crystal	space group	system	method	remark	result
Sc4Pd2AuGa	R-3m, no. 166	-	DFT-r2SCAN	-	lattice constant a 4.704 Å; c-axis lattice parameter 23.21 Å; volumetric mass density 7.385 g/cm^3; average nearest-neighbor distance ⟨dNN⟩ 2.833 Å; shortest interatomic distance d_min 2.783 Å
Ba2SnBi2	Cmc2_1, no. 36	(100) surface plane, film thickness 4.7 Å	DFT-r2SCAN	-	surface energy γ 0.48 J/m²
Sc2InN	Cmcm, no. 63	-	DFT-PBEsol	-	lowest optical-branch frequency at the BZ center (negative for an imaginary mode) 55.20 cm⁻¹
TaNi3	R-3m	(0001) surface, 19.2 Å film	DFT-PBEsol	-	DOS near EF (about ±0.2 eV) 0.425 states/eV per atom
MnV5B8	C2, no. 5	-	DFT-PBEsol	-	DOS near EF (about ±0.4 eV) 0.473 states/eV per atom; spin polarization near EF 8.39 %; maximum atom-resolved spin moment 0.985 μB; ΔE_mix vs. Immm Mn3B4 and Immm V3B4 -0.973 meV atom⁻¹
Ag5Al	P-62m	(10-10) surface, 4.3 Å film	DFT-PBEsol	-	surface energy γ 1.19 J/m²
In4NAs3	P-4m2	neutral N interstitial, 32-atom cell, from the pure elements	DFT-PBEsol	doubtful	energy of formation 0.56 eV
MgScAu2	Fm-3m	(110) surface, 14.0 Å film	HSE12s	-	theoretical band-gap energy 0.00 eV